First-principles data

According to transition-state theory on r2SCAN+rVV10, the reaction Ru(dmpd)2 → C14H21Ru* + H* (by C-H scission; Ru(dmpd)2 = bis(2,4-dimethylpentadienyl)ruthenium) at a full inhibitor layer of butanethiol (bound by BuSH → C4H9S* + ½ H2; 5.7 per nm²), less one molecule per cell, on bare Ru(0001) surface (1.57 nm² cell, gas at 10 Pa) (remark: not checked against measurements; an unconfirmed saddle; with estimated vibrations) has an Arrhenius activation energy of the reaction from the adsorbed state at 250 °C of 2.88 eV, a log10 of the attempt frequency for reaction from the adsorbed state in s⁻¹ at 250 °C of 12.3, a log10 of the forward rate constant from the adsorbed state (s⁻¹) at 250 °C of -15.4 and a base-10 logarithm of the reactive sticking coefficient, 250 °C of -28.9. At the transition-state theory on r2SCAN+rVV10 level, the reaction Mo(CO)6 → Mo(CO)5* + CO at a full inhibitor layer of (dimethylamino)trimethylsilane (bound by SiMe3(NMe2) + H* → SiC3H9* + C2H7N; 2.8 per nm²) on non-crystalline SiO₂ with 4.1 surface OH groups per square nanometer (1.45 nm² cell, gas at 10 Pa) (remark: not checked against measurements; one patch of a glass that a learned potential made; the slab has a lower form; with estimated vibrations) shows an Arrhenius activation energy of the reaction from the adsorbed state at 250 °C of 2.11 eV, a log10 of the attempt frequency for reaction from the adsorbed state in s⁻¹ at 250 °C of 12.1, a log10 of the forward rate constant from the adsorbed state (s⁻¹) at 250 °C of -8.2, a common logarithm of the rate coefficient for the reverse process (per second) at 250 °C of 6.3 and a base-10 logarithm of the reactive sticking coefficient, 250 °C of -20.5. At the transition-state theory on ωB97M-V//r2SCAN+rVV10 level, the reaction C2H5S* + H2 → EtSH + H* at a full inhibitor layer of ethanethiol (bound by EtSH + OH* → C2H5S* + H2O; 4.5 per nm²) on non-crystalline Al₂O₃ with 7.2 surface OH groups per square nanometer (1.11 nm² cell, gas at 10 Pa) (remark: r2SCAN+rVV10 missed its lab check on layers' densities and losses; an approximate top, which may be no true saddle; one patch of a glass that a learned potential made; the slab has a lower form) shows an Arrhenius activation energy of the reaction from the adsorbed state at 250 °C of 1.66 eV, a log10 of the forward rate constant from the adsorbed state (s⁻¹) at 250 °C of -6.1, a common logarithm of the rate coefficient for the reverse process (per second) at 250 °C of 2.3 and a base-10 logarithm of the reactive sticking coefficient, 250 °C of -18.9. According to transition-state theory on optB88-vdW//r2SCAN+rVV10, the reaction N-H* + HfCp(NMe2)3 → N-Hf(C5H5)(NMe2)2* + HNMe2 (HfCp(NMe2)3 = (cyclopentadienyl)tris(dimethylamido)hafnium) at a full inhibitor layer of CF3COOH (bound by CF3COOH + NH2* → C2O2F3* + NH3; 3.4 per nm²), less one molecule per cell, on amorphous Si3N4 with 4.3 NH2 and 4.3 NH per nm² (1.16 nm² cell, gas at 10 Pa) (remark: not checked against measurements; an unconfirmed saddle; its edge-sharing tetrahedra may be unusually reactive; one patch of a glass that a learned potential made; the slab has a lower form; with estimated vibrations) has an Arrhenius activation energy of the reaction from the adsorbed state at 250 °C of 1.61 eV, a log10 of the forward rate constant from the adsorbed state (s⁻¹) at 250 °C of -6.6, a common logarithm of the rate coefficient for the reverse process (per second) at 250 °C of 11.3 and a base-10 logarithm of the reactive sticking coefficient, 250 °C of -14.2.